Computed values

At the HISS level, O vacancy in amorphous In–Ga–Zn–O with a cation ratio In:Ga:Zn of 2:1:1 (mean over samples, Fermi level at the conduction band minimum, against ½O2) (remark: a learned potential made the glass; not checked against measurements) shows an E_f + Em (lowest formation energy, long-range migration barrier), q = +2 of 4.13 eV.
At the PBEsol on HSE06 geometries level, a Fe interstitial (Fe_i) in gallium nitride (charge +2, spin 2, about Cs symmetry, nucleus: Fe with 3 N at 1.93 to 2.08 Å and 6 Ga at 2.31 to 2.60 Å, part of the defect and with the most spin) shows a N↑ − N↓ in the atom's Voronoi cell of 3.121 electrons.
According to harmonic transition-state theory on r2SCAN+rVV10//rev-vdW-DF2, the surface reaction CH2NH2(ads) → CH2NH(ads) + H(ads) on C49-TiSi2(021) with Si termination (lattice parameters a < c < b) (remark: the same calculation in rev-vdW-DF2 missed its lab check on barriers; the surface itself rearranges) has a 200 °C forward rate constant, log10(k/s⁻¹) of 1.8, a 300 °C forward rate constant, log10(k/s⁻¹) of 3.7, a 400 °C forward rate constant, log10(k/s⁻¹) of 5.1 and a log10 of the backward rate constant in site⁻¹ s⁻¹ at 300 °C and unit coverages of 2.9.
At the DFT (PBEsol) level, polar orthorhombic (Pca21) Hf0.5Zr0.5O2 with Mg on 3.12% of the cation sites and compensating vacancies on 1.56% of the O sites ((001) film at -1% biaxial strain, one quasi-random Zr16Hf15MgO63 cell, uniform polarization reversal with oxygen crossing the cation planes, through Pbcm) (remark: the same calculation in r2SCAN+rVV10 missed its lab check; real films switch at far lower fields) shows a forward-switching intrinsic Ec, from the steepest gradient of the energy–polarization path of 17.4 MV/cm and a backward-switching intrinsic Ec, from the steepest gradient of the energy–polarization path of 17.3 MV/cm.